First-principles data

amorphous In-Ga-Zn-O (In:Ga:Zn = 1:2:1), O atom (bonded to 1 In and 2 Ga; 2.88 Å from the defect) at an O vacancy holding two H (charge +2; as one H on metal and a hydroxyl; the missing O was bonded to 2 Ga and 1 Zn; nearest metals Ga at 1.7 Å, Zn at 2.1 Å, Ga at 2.9 Å, Ga at 3.1 Å and Zn at 3.3 Å) | r2SCAN (remark: not checked against measurements; a learned potential made the glass; includes a lasting rearrangement of the glass; without the cell's charged background, about 0.2 eV higher per unit of positive charge; with the core hole its sign may differ) | O 1s binding energy shift without final-state effects, relative to the O average in the defect-free film 0.03 eV | O 1s binding energy shift in the initial-state approximation, relative to the same atom without the defect 0.05 eV
amorphous gallium zinc oxide with an atomic Ga:Zn ratio of 5:1, O atom (bonded to 3 Ga; 3.20 Å from the defect) at an O vacancy with one H 2.4 Å away (charge -1; as H on metal; the missing O was bonded to 2 Ga and 1 Zn; the metals nearest to the vacant site are Ga at 1.5 Å, Zn at 1.7 Å, Ga at 2.1 Å, Ga at 2.6 Å and Ga at 2.9 Å) | r2SCAN (remark: not checked against measurements; a learned potential made the glass; metals trap two of the electrons; without the cell's charged background, about 0.2 eV higher per unit of positive charge; with the core hole its sign may differ) | O 1s binding energy shift without final-state effects, relative to the O average in the defect-free film 0.12 eV | O 1s binding energy shift in the initial-state approximation, relative to the same atom without the defect -0.01 eV